formula & system & theory & remark & resistance-area product [fΩ m²] & average electron reflection coefficient [%] & area-normalized Landauer conductance [×10¹⁵ S/m²] \\
\hline
fcc Cu(111)/H/fcc Cu(111) junction with 12 H atoms per nm² & bottom-to-top order, close-packed directions parallel, both leads aligned & r²SCAN + Landauer transport & this method missed its lab check on sharp joins of pure metals; an idealized interface & 0.268 & 23.0 & 0.8588 \\
Σ65 (11 3 0)[001] symmetric tilt grain boundary in bcc W & - & PBEsol + Landauer transport & the same calculation in r2SCAN missed its lab check & 0.874 & 45.4 & 0.5202 \\